{"compound": "LN-type ZnTiO₃", "method": "phonons at Γ and the response to a field (r²SCAN+U)", "static dielectric constant used in AMSET": 34.5, "effective polar phonon energy [meV]": 73}
{"compound": "Sc5GeSe5", "space_group": "C2/m", "system": "(010) surface", "method": "r²SCAN+rVV10", "surface energy per unit area [J/m^2]": 0.7}
{"compound": "La3Mn4Sn4", "space_group": "Immm", "method": "r²SCAN, from the optical spectrum", "Drude plasma energy ħω_p [eV]": 1.51}
{"compound": "GaVSe₂O₈", "space_group": "P2₁/c", "method": "r²SCAN+U+rVV10", "net spin moment [μ_B/atom]": 0.0}
{"compound": "Al₂BiP", "space_group": "I4̄2d", "method": "r²SCAN+rVV10", "shear modulus [GPa]": 37, "Young's modulus [GPa]": 94}
{"compound": "Pt₂GeO₆", "space_group": "Pnnm", "method": "DFT-r2SCAN", "volume per atom [Å3/atom]": 11}
{"compound": "X2-Sc₂SiO₅", "space_group": "C2/c", "method": "DFT-HSE06", "BTE-calculated κ_latt in the direction of easiest heat flow at 300 K (DFT-HSE06) [W/m-K]": 3.49}
{"compound": "MgW₃O₉", "space_group": "P3̄m1", "method": "DFT-r2SCAN", "volume per atom [Å3/atom]": 13}
{"compound": "TaNi₂Rh", "space_group": "Amm2", "method": "r²SCAN+rVV10", "net spin moment [μ_B/atom]": 0.0}
{"compound": "MgNi₁₂Al₃", "space_group": "P4/mmm", "method": "DFT-r2SCAN", "principal plasma energy ratio ħω_p,mid/ħω_p,max": 1, "solar-weighted absorptance of a planar surface [%]": 34, "T_vis (daylight, 10 nm thick film) [%]": 20, "plasmonic quality factor −ε_1/ε_2 at 800 nm": 0.263, "R(800 nm) [%]": 68, "difference in %R between polarizations (λ = 800 nm) [points]": 1}
{"compound": "α-GeSe", "space_group": "Pnma", "method": "DD-r²SCANH with spin-orbit coupling", "DD-r²SCANH direct–fundamental gap difference E_g,dir − E_g [eV]": 0.00}
{"compound": "Ag₂SnCl₆", "space_group": "R3̄", "method": "DFT-HSE06", "theoretical band gap [eV]": 3.4}
{"compound": "BaSn₂P₂", "space_group": "R3̄m", "method": "HSE06 with spin-orbit coupling where it matters, averaged at 300 K", "HSE06 mean hole effective mass m_h* [m₀]": 0.32}
{"compound": "Gd₆RuBi₂(101̄0) surface", "space_group": "P6̄2m", "method": "DFT-r2SCAN", "vacuum work function [eV]": 3.1}
{"compound": "Li₄CoF₇", "space_group": "P1", "method": "r²SCAN+U", "shear modulus [GPa]": 26, "Young's modulus [GPa]": 65}
{"compound": "Ti2AlN", "space_group": "P63/mmc", "method": "r²SCAN, harmonic", "highest r2SCAN phonon frequency [cm⁻¹]": 623, "min. cell-doubling phonon freq. (r2SCAN, imaginary as negative) [cm⁻¹]": 67, "upper edge divided by lower edge of the lowest-frequency gap in the r2SCAN phonon spectrum (set to 1 without a gap)": 1.35, "volumetric heat capacity at 298 K in the harmonic approximation (r2SCAN) [MJ/(m³·K)]": 2.491}
{"compound": "Ni₃GeH", "space_group": "Pm3̄m", "method": "r²SCAN+rVV10", "E_form [eV per atom]": -0.2}
{"compound": "D019 Mg₀.₂₅Cd₀.₇₅", "lab value": "band gap 0 eV (DO_19, a metal, no gap)", "method": "DFT-r2SCAN", "theoretical band gap [eV]": 0.0}
{"compound": "K₂ZnTe₂", "space_group": "Ibam", "method": "DD-r²SCANH with spin-orbit coupling", "DD-r²SCANH direct–fundamental gap difference E_g,dir − E_g [eV]": 0.22}
{"compound": "Hf₄CN₃", "space_group": "R3̄m", "method": "DFT-r2SCAN", "energy width of the hyperbolic regime [eV]": 0.00, "C* (CIE L*C*h)": 44, "lightness index L*": 92, "red–green coordinate a*": -7, "b*": 44, "minimum plasma energy over polarizations [eV]": 6.33}
{"compound": "Li2ZrCl6", "space_group": "P-31m", "method": "DFT-HSE06", "theoretical band gap [eV]": 4.8}
{"compound": "ZnAu2O4", "space_group": "I41/amd", "method": "r²SCAN+U", "mass per unit volume [g cm⁻³]": 8.76, "energy relative to competing phases [meV per atom]": 91}
{"compound": "ZrW₇(201) surface", "space_group": "P4/mmm", "method": "DFT-r2SCAN", "surface energy per unit area [J/m^2]": 3.5}
{"compound": "HgZn₂Se₃", "space_group": "Cc", "method": "an independent-particle absorption spectrum (r²SCAN, shifted to HSE06's gap)", "theoretical energy of the absorption threshold above the fundamental gap [eV]": 0.04}